Compound & Space group & Case & Method & Remark & ΔEf [eV] \\
\hline
MgZn4Se5 & No. 82 & Vac_Se^{0} (next to 4 Zn), 30 atoms per supercell, pure elements as reference & r²SCAN+D3(BJ) & - & 4.09 \\
Pd2AgCu5 & No. 139 & Vac_Ag^{0}, 32 atoms per supercell, pure elements as reference & PET-MAD-S 1.6 (machine-learned potential) & - & 0.97 \\
SrPd3CuB & No. 191 & Vac_Pd^{0}, 36 atoms per supercell, pure elements as reference & DFT-HSE06 & doubtful: it includes the strain energy of another functional's geometry & 2.45 \\
Sc2Rh5ZnB2 & No. 127 & Rh_Zn^{0}, 40 atoms per supercell, pure elements as reference & BEEF-vdW & doubtful: it includes the strain energy of another functional's geometry & 1.95 \\
Fe3NiSi4 & No. 146 & Ni_Fe^{0}, 32 atoms per supercell, pure elements as reference & DFT-r2SCAN & - & -0.28 \\
Sc2IrO6 & No. 136 & Vac_O^{0} (site 1 of 2), 36 atoms per supercell, pure elements as reference & SevenNet-l3i5 (machine-learned potential) & - & 2.18 \\
Ti4SnN2O & No. 187 & Vac_Ti^{0} (6-fold site), 32 atoms per supercell, pure elements as reference & r²SCAN+SOC & doubtful: it includes the strain energy of another functional's geometry & 1.42 \\
YbPd2Si2 & I4/mmm & neutral Yb vacancy, 25-atom cell, from the pure elements & PET-OMat-S (machine-learned potential) & - & 3.76 \\
Ca2Ir3Si & R-3m & neutral Si vacancy, 24-atom cell, from the pure elements & MACE-MPA-0 (machine-learned potential) & - & 2.79 \\
GeSi15 & Amm2 & neutral He interstitial, 32-atom cell, Si-rich & DFT (LDA) & doubtful: it includes the strain energy of another functional's geometry & 0.78 \\
Zr2PtGe2 & No. 127 & Vac_Pt^{0}, 30 atoms per supercell, pure elements as reference & vdW-DF2 & doubtful: it includes the strain energy of another functional's geometry & 1.25 \\
TiSn2TaSe8 & No. 12 & Sn_Se^{0} (site 3 of 4), 24 atoms per supercell, pure elements as reference & r²SCAN+SOC & doubtful: it includes the strain energy of another functional's geometry & 1.65 \\
Ti2IrNiCu2Al2 & No. 115 & Ni_Cu^{0} (site 2 of 2), 32 atoms per supercell, pure elements as reference & DFT-PBEsol & - & -0.49 \\
CaIn5O8 & No. 216 & Vac_O^{0} (next to 1 Ca and 3 In), 56 atoms per supercell, pure elements as reference & DFT-r2SCAN & doubtful & 4.78 \\
K2Y4Cu4Se9 & No. 12 & Vac_K^{0}, 38 atoms per supercell, pure elements as reference & DFT-HSE06 & doubtful: it includes the strain energy of another functional's geometry & 3.31 \\
MgLa2Ni4Sb3 & No. 115 & Vac_Sb^{0} (4-fold site), 30 atoms per supercell, pure elements as reference & TM & doubtful: it includes the strain energy of another functional's geometry & 4.43 \\
Ti7Nb3Ga3Sb3 & No. 189 & Vac_Sb^{0}, 32 atoms per supercell, pure elements as reference & DFT-PBEsol & - & 3.67 \\
La3Si2N3O4 & No. 119 & Vac_N^{0} (site 1 of 2), 48 atoms per supercell, pure elements as reference & PET-OMAD-S (machine-learned potential) & - & 0.56 \\
NaMnCl3 & R-3 & neutral Mn vacancy, 30-atom cell, from the pure elements & PET-OMat-S (machine-learned potential) & - & 2.62 \\
Fe4Co5Ni7 & P2/m & neutral Fe vacancy (site 4 of 4), 32-atom cell, from the pure elements & DFT-PBEsol & - & 2.17 \\
Zr6RhAl2 & No. 189 & H_i^{0}, 27 atoms per supercell, pure elements as reference & DFT-r2SCAN & - & -0.78 \\
Mg7ZnO8 & No. 8 & Vac_Mg^{0} (site 6 of 7), 32 atoms per supercell, pure elements as reference & DFT-PBEsol & - & 8.53 \\
ScCu8Sn3 & No. 156 & Sn_Cu^{0} (site 2 of 4), 36 atoms per supercell, pure elements as reference & DFT-r2SCAN & - & 1.12 \\
La3Ga3Ge & No. 44 & Vac_Ga^{0} (next to 2 Ga), 35 atoms per supercell, pure elements as reference & DFT-r2SCAN & - & 2.42 \\
Mg2Cd3Zn3S8 & No. 6 & F_i^{0}, 32 atoms per supercell, pure elements as reference & DFT-HSE06 & doubtful: it includes the strain energy of another functional's geometry & -1.59 \\
AlBrI2 & No. 8 & Vac_Al^{0}, 36 atoms per supercell, pure elements as reference & rVV10 & - & 3.86 \\
CsLiCu2Br4 & I222 & neutral Cu vacancy, 32-atom cell, from the pure elements & DFT-PBEsol & - & 0.05 \\
Ta2NbVO10 & No. 38 & Va_O^{0} (site 2 of 6), 28 atoms per supercell, pure elements as reference & DFT-HSE06 & - & 2.95 \\
SrY2Ni4Ga2 & No. 12 & Vac_Ni^{0} (8-fold site), 27 atoms per supercell, pure elements as reference & DFT-HSE06 & doubtful: it includes the strain energy of another functional's geometry & 0.94 \\
La6SnSb & P4/mmm & neutral Sn vacancy, 32-atom cell, from the pure elements & r²SCAN+SOC & doubtful: it includes the strain energy of another functional's geometry & 3.74 \\
Ta2Pt2Se5Te3 & No. 156 & Li_i^{0}, 36 atoms per supercell, pure elements as reference & SevenNet-0 (machine-learned potential) & doubtful: it includes the strain energy of another functional's geometry & -1.15 \\
GaAlO3 & No. 8 & Vac_Al^{0} (site 3 of 3), 30 atoms per supercell, pure elements as reference & MACE-MPA-0 (machine-learned potential) & - & 11.41 \\